Compound & Space group & Case & Theory & Remark & Result & measured \\
\hline
Ag contact to GaAs(110) with 2 monolayers of interfacial MgS & - & - & LDA & - & n-type barrier height φ$_{Bn}$ 1.44 eV; log₁₀ D(E$_{midgap}$) 13.41 per eV and cm²; work per unit area to separate the interface into two free surfaces 1.41 J/m²; slope parameter S 0.28 & - \\
Ba2NiSn3 & Pmmn & - & DFT-PBE & - & volume per atom 31.1 Å³ per atom & - \\
Na$_{4}$Pt$_{2}$B & I4/mmm & - & DFT-r2SCAN & - & E$_{form}$ -0.19 eV per atom & - \\
LaAcAl$_{4}$ & P6/mmm & - & DFT-r2SCAN & - & volume per atom 26.9 Å³ per atom & - \\
Ca in 10 nm of Ga19In17N36 & - & - & HSE06 with charge correction, with the valence edge from PBE+U shifted to HSE06 & - & trap level above the valence band edge 0.5151 eV & - \\
Ba2Ca2Bi2O & I4/mmm & (001) surface, atoms: as cut & r2SCAN+rVV10 & - & semi-local DFT ionization potential (IP) 2.59 eV; CBM depth below vacuum (semi-local functional) 1.95 eV & - \\
BaZnBiSb & I4/mmm & (101) facet & r2SCAN+rVV10 & - & E$_{surf}$ 0.61 J/m² & - \\
CsSrPd$_{3}$Sb$_{3}$ & C2/m & - & DFT-r2SCAN & - & total magnetic moment per atom 0.00 μB per atom & - \\
La$_{3}$Ti$_{2}$N$_{6}$ & I4/mmm & interstitial He & DFT-r2SCAN & - & He–host binding energy for a single guest atom -0.93 eV; partial atomic volume of a single added He atom 2.1 Å³; change in total cell magnetisation on addition of one helium atom 0.00 μB & - \\
Ru$_{2}$ZrSn & Fm$\bar{3}$m & (110) facet & DFT-r2SCAN & - & E$_{surf}$ 2.09 J/m² & - \\
TiP2 & Pnma & - & DFT-r2SCAN & - & total magnetic moment per atom 0.00 μB per atom & - \\
LaIrAs & I41md & (112) surface & RPBE & - & final-state energy E$_{FS}$ for CH$_{4}$ dissociation (adjacent fragments, RPBE) 0.05 eV & - \\
UFe2Si2 & I4/mmm & (001) surface & RPBE & relaxed again to a c axis 6% shorter than its try's & energy of hydrogen adsorption with the revised Perdew–Burke–Ernzerhof (RPBE) functional -0.09 eV; RPBE E$_{ad}$(CO) -1.26 eV; difference in adsorption energy (H minus CO) calculated with the RPBE functional 1.17 eV & - \\
O3-lithium chromium oxide & - & - & DFT-r2SCAN & - & E$_{form}$ -2.43 eV per atom & - \\
Li$_{2}$ZnCl$_{4}$ (dilithium tetrachlorozincate) & I4/mmm & - & DFT-r2SCAN & - & calculated direct band gap 4.35 eV & - \\
LiScBi & P6$_{3}$/mmc & - & DFT-PBE & - & E$_{form}$ -0.56 eV per atom & - \\
Zr2Ti5N8 & P-1 & - & DFT-r2SCAN & - & E$_{form}$ -1.84 eV per atom & - \\
Lu$_{3}$Y$_{2}$Pt$_{2}$Pb & I$\bar{4}$2m & - & DFT-r2SCAN & - & E$_{form}$ -0.95 eV per atom & - \\
BaTi$_{3}$S$_{6}$ & P$\bar{3}$1m & (0001) facet & DFT-PBE & - & E$_{surf}$ 0.62 J/m² & - \\
ThAl$_{2}$ & P6/mmm & - & DFT-r2SCAN & - & calculated density 6.75 g cm⁻³; atomisation energy per atom 4.88 eV per atom; density of states at the Fermi level 0.153 per eV per atom & density = 6.85 g/cm³ (AlB2 type, powder, X-ray density) \\
Si: silicon with 4 O added and 1 Si removed, structure 87968f & - & - & DFT-r2SCAN & - & energy relative to the starting structure -1.83 eV & - \\
Sr$_{5}$La$_{7}$Cu$_{12}$O$_{36}$ & C2 & - & DFT-r2SCAN & - & volume per atom 11.3 Å³ per atom & - \\
Na$_{2}$PO$_{3}$ & C2/m & - & DFT-r2SCAN & - & volume per atom 13.0 Å³ per atom & - \\
BaAg$_{4}$S$_{3}$ & P1 & - & r2SCAN+rVV10 & - & E$_{form}$ -0.66 eV per atom & - \\
Au$_3$BaSi$_3$Th$_2$(0001) slab & P$\bar{6}$m2 & - & DFT-PBE & - & workfunction 1.64 eV & - \\
ZrN electrode on 2.3-nm-thick HfO$_{2}$ and 0.7-nm-thick SiO$_{2}$ with 2 aluminum atom(s) in the capping plane, 3 oxygen-plane and 4 contact-plane sites unoccupied, and 1 oxygen atom(s) in the second plane & - & - & PBEsol interface lineup with HSE06 oxide band edges & - & effective workfunction 4.78 eV & - \\
Tl3NbSe4 & I-43m & - & r2SCAN+rVV10 & - & E$_{form}$ -0.68 eV per atom & - \\
CaZn3C2O8 & P21/m & - & DFT-HSE06 & - & calculated bandgap energy 4.90 eV & - \\
CdAlCl4 & P-1 & - & DD-r2SCANH with spin-orbit coupling & - & calculated bandgap energy 5.32 eV & - \\
Rh$_{3}$Te$_{4}$ & C2/m & - & r2SCAN, for its lowest face & - & γ$_{s}$ 0.33 J/m²; WF 4.71 eV & - \\
BaIr$_{2}$GeSi & I4mm & - & DFT-r2SCAN & - & calculated density 9.89 g cm⁻³; E$_{compound}$ − E$_{competing}$ phases 22 meV/atom; atomisation energy per atom 5.77 eV per atom; density of states at the Fermi level 0.20 per eV per atom & - \\
Li$_{5}$SiN$_{3}$ & C222$_{1}$ & - & DFT-HSE06 & - & calculated direct band gap 4.74 eV & - \\